Simulation summary

Compound, Symmetry, System, Theory, Remark, ²⁵Mg Fermi contact term a_iso [MHz], ²⁵Mg axial hyperfine parameter b (A∥ = a + 2b) [MHz]
cubic MgO, Fm-3m, "V_O–V_O center, charge +1, spin 1/2, about D2h symmetry, nucleus: Mg with 5 O at 2.05 to 2.10 Å, 3.09 Å from the atom with the most spin, mean of 4 alike", r2SCAN on HSE06 geometries, the isotropic part lacks core polarization, -8.07, -1.04